Ga vacancy near the a-SiO₂/a-InGaZnO₄ heterojunction, 2.6 Å from interface 1 on the amorphous InGaZnO₄ side | TASK (remark: one site in one model; one charge is only metastable; the glass itself may hold the carrier; includes a wider rearrangement of the stack; the same calculation in HSE06 missed its lab check) | transition level above valence band of amorphous InGaZnO4 (+1/0): -0.05 eV
hydrogen-terminated germanium (111) with one Ge-H bond per top-layer atom, etch step (*Ge)GeCl3 → *GeCl + GeCl2(g) (GeCl2 leaving; once the site has reacted with 2 HCl), 1.25 nm² slab model | HSE06-D3(BJ)//r²SCAN+rVV10 (remark: its k-points omit Γ, so the gap may be too wide) | computed gap of the thin slab with its surface states (before the step): 1.43 eV | highest occupied level of the slab (before the step, relative to vacuum): -5.59 eV | lowest unoccupied level of the slab (before the step, relative to vacuum): -4.16 eV | computed gap of the thin slab with its surface states (at the transition state): 0.75 eV
Re diffusion along the Σ9 (114)[11̄0] symmetric tilt grain boundary in bcc Mo | RPBE (remark: the same calculation in r2SCAN missed its lab check) | activation energy including any defect formation (along [1-10]): 2.49 eV | activation energy including any defect formation (along [22-1]): 2.65 eV | activation energy in the easiest direction minus the bulk's: -1.56 eV | activation energy in the easiest direction minus the bulk's, plus the segregation energy: -2.09 eV
TaSi₂ (tantalum disilicide) (P6₂22), free-standing (101̄1) slab, 0.78 nm thick,, 20 atomic layers, symmetric Si termination, as-cut d12 = 0.67 Å to the subsurface Si layer, T = 300 K, I ∥ [12̄10] | RPBE on rescaled r²SCAN geometries (remark: not checked against measurements) | ballistic conductance per width (Fermi level shifted by -0.2 eV): 2.66 G₀/nm | ballistic conductance per width (Fermi level shifted by -0.1 eV): 2.47 G₀/nm | ballistic conductance per width (Fermi level shifted by +0.1 eV): 1.61 G₀/nm | ballistic conductance per width (Fermi level shifted by +0.2 eV): 1.88 G₀/nm
gas-phase dissociative electron attachment e⁻ + La(NH2)(OiPr)2 → La(NH2)(OiPr) + OiPr⁻ | ωB97M-V//ωB97X-D3(BJ) (remark: not checked against measurements) | thermochemical threshold energy at 0 K: 3.09 eV
the aqueous cleavage of the Si-Si bond of SiF3-SiF3 (a cluster model of silicon) by HF2⁻, 3 further explicit waters, etchant at 1 mol/L, associative path | PBE0-D3(BJ)/SMD//B3LYP-D4 (remark: this method missed its lab check) | Gibbs energy of the reactant complex relative to the separated reactants (25 °C): -10.9 kJ/mol | Gibbs energy of the first intermediate relative to the separated reactants (adduct, 25 °C): -48.6 kJ/mol | Gibbs energy of the second transition state relative to the separated reactants (Si-F forms and 2 H transfers, 25 °C): -46.5 kJ/mol | Gibbs energy of the second intermediate relative to the separated reactants (adduct, 25 °C): -66.8 kJ/mol | Gibbs energy of the third transition state relative to the separated reactants (Si-Si breaks, 25 °C): -20.6 kJ/mol | Gibbs energy of the third intermediate relative to the separated reactants (with the bond broken and a new group on the center, 25 °C): -40.1 kJ/mol
the reaction Ru(C6H6)(chd)* → Ru(cyclo[CH2CHCHCHCHCH])(C6H6)* + H* on Al-terminated RuAl(100) precovered with 16.1 H per nm², 1.61 nm² cell, chd: 1,3-cyclohexadiene | rev-vdW-DF2 (remark: this method missed its lab check on clean surfaces' barriers; any barrier to entering the layer is left out; DFT didn't follow the whole path) | energy of the transition state relative to the gas-phase reactant: 0.21 eV
the aqueous oxidation of the Zn-Se bond of Zn(OH)(H2O)2-SeH (a cluster model of ZnSe) by H2O2, 3 further explicit waters, etchant at 1 mol/L, multistep oxidation | ωB97M-V/C-PCM//B3LYP-D4 (remark: this method missed its lab check; the change with temperature is unreliable; probably too high, as this functional overestimates saddles with a long O-O bond; the metal has fewer neighbors than in many solids, so may react far more easily than its film; the metal may hold too few waters; ωB97M-V's barriers on metals are below measured ones) | log10 of the Eyring rate per bond in s⁻¹ (80 °C, 1 mol/L of etchant): -5.0
a Se vacancy with added Cl near the interface of amorphous HfO2 on monolayer WSe2, 1.6 Å into the monolayer WSe2 from interface 1 | HSE06+D3(BJ) (remark: one site in one model; shallow levels aren't counted; its depth differs with its charge) | stable charge with the Fermi level at the VBM of monolayer WSe2: 1 e | stable charge with the Fermi level at the CBM of monolayer WSe2: -2 e
I-precovered (5.9 atoms/nm²), Si-terminated C54-TiSi₂(111) with adsorbed SiH₄, lateral cell area: 1.36 nm² | rev-vdW-DF2 (remark: the layer has a lower arrangement that the search missed) | longest Si-H bond length within the adsorbate: 1.50 Å
clean Cu(100), reaction SiH2Cl2 → SiH2Cl* + Cl* (dissociative adsorption), lateral cell area of 1.01 nm² | r²SCAN+rVV10 (remark: not checked against measurements) | adsorption energy before reaction (negative if bound): -1.02 eV | reaction energy (from the separated reactants to the product): -1.67 eV | reaction energy (from the separated reactants to the product, at the best site found): -1.90 eV
CO adsorbed on Si-terminated HfSi(210) (axes b < c < a) | RPBE//rev-vdW-DF2 (remark: the same calculation in rev-vdW-DF2 missed its lab check) | adsorption energy (negative if bound): -0.83 eV | formation energy (against CH4(g), H2O(g) and H2(g)): 1.89 eV
amorphous Ga-Zn oxide (Ga:Zn = 1:2), O atom (bonded to 1 Ga and 2 Zn; 3.00 Å from the defect) at an O vacancy (charge 0; the missing O was bonded to 1 Ga and 2 Zn; nearest metals Zn at 1.3 Å, Ga at 1.6 Å, Zn at 1.7 Å, Zn at 3.4 Å and Ga at 3.5 Å) | LAK on r²SCAN geometries (remark: such values missed their lab check; a learned potential made the glass) | quadrupole coupling C_Q of ¹⁷O: 5.13 MHz
α-In₂Se₃-type monolayer of AlInS₃ (S-Al-S-In-S from the bottom), polar AbBaC stacking held at the lattice of the polar form, whose tetrahedral metal is at the bottom | r2SCAN (remark: not checked against measurements) | energy relative to the polar form: -5.21 meV per 5-atom cell
bare Rh(111), ordered monolayer of the sulfonic acid C18H38O3S (R-SO3H → RSO3* + ½ H2, R = octadecyl), 4.6 molecules per nm², 2 per cell | optB88-vdW on rev-vdW-DF2 geometries (remark: not checked against measurements; noisy by about 0.05 eV) | work function of the uncoated surface: 5.46 eV
AlN (aluminum nitride) (P6₃mc), aluminum recoil atom, hexagonal wurtzite lattice, struck atom bound to 4 nitrogen atoms, cell of 192 atoms at 0 K, a single 88.7 eV recoil in the [-0.73 1 -0.27 -0.28] direction, 43° from heading straight for a bonded atom, initial line of flight missing the nitrogen atom 3.5 Å ahead by 1.0 Å | r²SCAN molecular dynamics | distance of the struck atom from its site (at 3.13 fs): 0.78 Å | distance of the struck atom from its site (at 4.96 fs): 1.21 Å | distance of the struck atom from its site (at 7.36 fs): 1.76 Å | distance of the struck atom from its site (at 10.92 fs): 2.49 Å | distance of the struck atom from its site (at 16.32 fs): 3.16 Å | distance of the struck atom from its site (at 24.09 fs): 3.65 Å
the reaction CF3CO* → CCF3* + O* on Ir(111) precovered with 5.8 O per nm², 1.03 nm² cell | harmonic transition-state theory on rev-vdW-DF2 (remark: this method missed its lab check on clean surfaces' barriers; the barrier may be too high, as the path starts above the reactants' lowest state) | log10 of the forward rate constant in s⁻¹ (200 °C): -6.9 | log10 of the forward rate constant in s⁻¹ (300 °C): -3.4 | log10 of the forward rate constant in s⁻¹ (400 °C): -1.0 | log10 of the backward rate constant in s⁻¹ (300 °C, per site at unit coverages): -1.8
reaction AlCpI* → Al(Cp)* + I* on Al-terminated D023-ZrAl3(110) | r²SCAN+rVV10//rev-vdW-DF2 (remark: this method puts whole depositions too far uphill) | reaction energy (each species adsorbed separately): -0.22 eV
ordered Mg₀.₅Zn₀.₅Se (P4̄m2), Mg-site Hf, ordered alloy | r²SCAN+rVV10 | distance from the Hf atom to its nearest neighbour, Se (charge +2): 2.54 Å | displacement of the Hf atom from the lattice site (charge +2): 0.01 Å | distance from the Hf atom to its nearest neighbour, Se (charge +1): 2.59 Å | displacement of the Hf atom from the lattice site (charge +1): 0.00 Å | distance from the Hf atom to its nearest neighbour, Se (charge 0): 2.54 Å | displacement of the Hf atom from the lattice site (charge 0): 0.39 Å
rutile SnO₂(110) hydroxylated to 4.7 terminal OH and 4.7 bridging OH per nm², surface O atom (bonded to Sn, and to Sn of the adsorbate; 0.1 Å above the adsorbate-free surface's top heavy atom) beside the adsorbed product of the step O-H* + O-Sn(NMe2)3* → (O)2Sn(NMe2)2* + HNMe2 (earlier: Sn(NMe2)4 binds at O-H and loses NMe2 as HNMe2), θ = 0.78 nm⁻² | r²SCAN on r²SCAN+rVV10 geometries (remark: the product may have lower forms) | Bader charge of O (ground state): -1.20 e | Bader charge of O (with the core hole, counting its charge): -0.74 e
gaseous RhI2, name: rhodium diiodide | G0W0@ωB97X-D3(BJ)//ωB97X-D3(BJ) (remark: not checked against measurements; a ground state's spin is unsure) | binding energy of occupied level 7 (counted from the highest, with levels of like energy grouped): 10.7 eV | binding energy of occupied level 8 (counted from the highest, with levels of like energy grouped): 10.9 eV | binding energy of occupied level 9 (counted from the highest, with levels of like energy grouped): 11.5 eV | binding energy of occupied level 10 (counted from the highest, with levels of like energy grouped): 12.4 eV | binding energy of occupied level 11 (counted from the highest, with levels of like energy grouped): 13.0 eV | binding energy of occupied level 12 (counted from the highest, with levels of like energy grouped): 13.8 eV
hexagonal lanthanum oxide (P3̄m1), O-site C, N↑ − N↓ equivalent to 1 μB at q = -1 and 0 μB at q = -2 | DD-r²SCAN | mass-weighted displacement ΔQ between the charge states (-1/-2): 2.15 amu^½ Å | largest displacement of an atom between the charge states (-1/-2): 0.06 Å
Ru (P63/mmc), Os migration by the vacancy mechanism, on Ru's site, paired with a vacancy of Ru | optB86b-vdW on r²SCAN geometries (remark: the same calculation in r2SCAN missed its lab check on differences between solutes) | activation energy of diffusion with equilibrium vacancies: 5.51 eV | activation energy of diffusion at a fixed vacancy concentration: 2.58 eV
Si,Ce-codoped polar orthorhombic ZrO₂ (Pca2₁) with 3.12% Si and 3.12% Ce on the cation sites, zero stress, single Zr₃₀SiCeO₆₄ SQS, single domain, axis 1 ∥ long axis, axis 3 ∥ P (fluorite reference) | LDA (remark: not checked against measurements) | piezoelectric constant e33: -1.96 C/m² | piezoelectric constant e31: -1.31 C/m² | piezoelectric constant e32: -1.82 C/m² | piezoelectric constant e15: -0.18 C/m² | piezoelectric constant e24: 0.91 C/m²